DFT results

When Ge2Se5 (C2/m, No. 12) is calculated with GW (G0W0 from HSE06), the calculated band gap is 1.67 eV.
When TiTcPtAl (F-43m) is calculated with PBEsol (remark: doubtful: the gap is so narrow that the bands may be crossed or inverted), the calculated band gap is 0.06 eV.
When Mo2BaO4 (Imma, No. 74) is calculated with PBEsol, the cell volume per atom is 13.5 Å³ per atom.
When AlInSe2 (I-42d, No. 122) is calculated with PBEsol, the calculated band gap is 1.06 eV.
We ran PET-OMat-S (machine-learned potential) on Mn2CaTl2Te4 (C2/m, No. 12) (remark: without LO-TO splitting) and found that its ω_max(Γ) is 198 1/cm.
We ran optB86b-vdW on Mg4CdZnS6 (P2/m) (at 8 GPa) and found that its hole eff. mass (directional harmonic avg.) is 0.712 m_e.
When Cs2Pb2STe2 (C2/m) is calculated with AK13 (remark: doubtful), the hole eff. mass (directional harmonic avg.) is 1.228 m_e.
When Nb2TiPtS8 (P3m1, No. 156) (pressurized to 1.5 GPa) is calculated with rev-vdW-DF2, the mean density of states in a window of roughly ±0.4 eV centred on EF is 0.385 states/eV per atom.